Calculations on an O atom (bonded to 1 In and 3 Zn; 3.50 Å from the defect) at an O vacancy (charge 0; the missing O was bonded to 1 In, 1 Ga and 2 Zn; nearest metals Ga at 1.7 Å, Zn at 1.7 Å, In at 2.6 Å, Zn at 2.8 Å and Ga at 3.7 Å) in amorphous InGaZnO4 generated with a cooling rate of 3 K/ps with HSE06 on r2SCAN geometries (remark: such values missed their lab check; a learned potential made the glass) yield a nuclear quadrupole coupling constant C_Q of ¹⁷O of 2.61 MHz.
Calculations on the etch step (*Si)GeI3 + H(g) → *Si• + GeHI3(g) (H• breaking the last Ge-Si back bond, from the Ge side) on Si(111) with one H on each top Si atom (1.15 nm^2 surface supercell) with HSE06-D3(BJ)//r2SCAN+rVV10 with a CCSD(T) cluster correction (remark: not checked against measurements) yield an E_ads before reaction (negative = bound) of 0.02 eV and a ΔE_rxn (separated reactants → separated products) of -0.24 eV.
With harmonic transition-state theory on RPBE//rev-vdW-DF2, we obtain for the reaction Al(Me-amd)(CH3)* → Al(CH3)* + Me-amd* on Ru(10-15) (Me-amd: N,N'-dimethylacetamidinate) (remark: no saddle, as the path falls straight to the products) a log10(k_f/s⁻¹) at 200 °C of 13.0, a log10(k_f/s⁻¹) at 300 °C of 13.1, a log10(k_f/s⁻¹) at 400 °C of 13.1 and a log10 of the backward rate constant in site⁻¹ s⁻¹ at 300 °C and unit coverages of 6.8.
Calculations on bis(acetylacetonato)dicarbonylruthenium adsorbed on a full inhibitor layer of acetic acid (bound by AcOH + OH* → C2H3O2* + H2O; 3.4 per nm²), less one molecule per cell, on amorphous SiO2 with 4.1 OH/nm² (simulation cell cross-section 1.45 nm²) with HSE06-D3(BJ)//r2SCAN+rVV10 (remark: not checked against measurements; one patch of a glass that a learned potential made; the slab has a lower form) yield a molecular ΔE_ads (negative for binding) of -1.07 eV.
With RPBE//rev-vdW-DF2, we obtain for the reaction of adsorbed MoCl4 with adsorbed BH2 to form adsorbed MoCl3 and BH2Cl on Mo(111) (remark: this method puts whole depositions too far uphill) a ΔE of reaction with adsorbates at infinite separation of -1.22 eV.
Calculations on the band of the bend of OH bonded to Hf (3 modes per cell) on hydroxyl-terminated monoclinic HfO2(-111) with 2.3 terminal and 2.3 bridged OH per nm² (supercell cross-section 1.3 nm²) with PBEsol (remark: not checked against measurements) yield an IR band intensity per simulation cell (electric field along the surface normal) of 60 km/mol.